Calculated properties

crystal & symmetry & case & method & E$_{vac}$ − E$_{F}$ [eV] \\
\hline
InSn$_{3}$Sb & Imma & (015) face & r2SCAN+rVV10 & 4.28 \\
TiCu$_{2}$Au & Pmmn & (100) face & r2SCAN meta-GGA & 4.57 \\
Hf$_{3}$Ti$_{2}$N$_{6}$ & C2/m & (131) face & r2SCAN meta-GGA & 2.95 \\
TiTc & Pm-3m & (310) surface & r2SCAN meta-GGA & 3.72 \\
Co2Rh & Fd-3m & (210) surface & r2SCAN meta-GGA & 4.43 \\
CsK2P & Fm-3m & (100) surface & r2SCAN meta-GGA & 1.71 \\
LaCoNi$_{4}$ & Cmmm & (221) face & r2SCAN meta-GGA & 3.66 \\
Ta$_{2}$WC$_{3}$ & P$\bar{3}$m1 & (01$\bar{1}$3) face & r2SCAN meta-GGA & 3.79 \\
Ca5P3 & Cmcm & (010) surface & r2SCAN+rVV10 & 2.91 \\
SrCu$_{4}$As$_{2}$ & R$\bar{3}$m & (0001) face & r2SCAN meta-GGA & 2.38 \\
Co$_{6}$PdPt & Fm$\bar{3}$m & (110) face & DFT (PBEsol) & 4.72 \\
Cr$_{2}$P (dichromium phosphide) & Pnma & (210) face & r2SCAN meta-GGA & 4.49 \\